According to PET-OMAD-S (machine-learned potential), KHF2 [I4/mcm] (-2.4% biaxial strain in the (110) plane) has a total energy per atom referenced to zero strain of 2.993 meV atom⁻¹ and a direction-averaged in-plane stress σip (positive for tension) of -1.556 GPa. According to SevenNet-l3i5 (machine-learned potential), ordered MgGe0.5Si0.5N2 [Pc] (uniaxial strain ε = +0.75% along [001]) has a total energy per atom referenced to zero strain of 0.432 meV atom⁻¹ and a uniaxial stress (+ tensile, − compressive) of 1.608 GPa. At the optB88-vdW level, WS2 [P63/mmc] (under biaxial strain of +1.2% in the (0001) plane) shows a total energy per atom referenced to zero strain of 4.719 meV atom⁻¹ and a direction-averaged in-plane stress σip (positive for tension) of 3.351 GPa. At the GGA-PBE level, ordered W0.5Mo0.5 [Cmmm] (+1.6% strain along the [001] axis, no transverse cell relaxation) (remark: doubtful) shows a total energy per atom referenced to zero strain of 5.581 meV atom⁻¹. At the MACE-MPA-0 (machine-learned potential) level, ordered Hf0.625Ti0.375N [C2/m] (strained +3.6% in shear between [010] and [001]) shows a total energy per atom referenced to zero strain of 5.716 meV atom⁻¹ and a τ_shear of 4.660 GPa. According to GGA-PBEsol, GeSc2SeTe3 [Imm2] (under biaxial strain of -0.75% in the (100) plane) has a total energy per atom referenced to zero strain of 1.538 meV atom⁻¹ and a direction-averaged in-plane stress σip (positive for tension) of -1.155 GPa. At the PET-OMAD-S (machine-learned potential) level, hexagonal close-packed Re (under biaxial strain of +1.5% in the (0001) plane) shows a total energy per atom referenced to zero strain of 11.42 meV atom⁻¹ and a direction-averaged in-plane stress σip (positive for tension) of 8.110 GPa. At the EAM (force field) level, TaWMo [Fmm2] (+3% equibiaxial strain in (001), other strain components zero) shows a total energy per atom referenced to zero strain of 49.27 meV atom⁻¹ and a direction-averaged in-plane stress σip (positive for tension) of 14.84 GPa.